First-principles data

At the transition-state theory on rev-vdW-DF2//r2SCAN+rVV10 level, the reaction O-H* + Ru(cymene)(chd) → O-Ru(cymene)(chd·H)* (Ru(cymene)(chd) = (1,3-cyclohexadiene)(p-cymene)ruthenium) at a full inhibitor layer of acetic acid (bound by AcOH + OH* → C2H3O2* + H2O; 0.7 per nm²) on methylated amorphous SiO2 (a model of SiOCH), with 2.8 Si-CH3 and 1.4 OH per nm² (1.45 nm² cell, gas at 10 Pa) (remark: not checked against measurements; from a constrained structure, not a true saddle; one patch of a glass that a learned potential made; the slab may have a lower form; with estimated vibrations) shows an Arrhenius activation energy for reaction from the adsorbed state (250 °C) of 1.96 eV, a log10[k(250 °C)/s⁻¹] for the adsorbed precursor state reacting of -7.0, a log10 of the rate constant of the reverse reaction in s⁻¹ at 250 °C of 0.8 and a log10(forward TOF / s⁻¹) at 250 °C, without the back reaction of -16.2.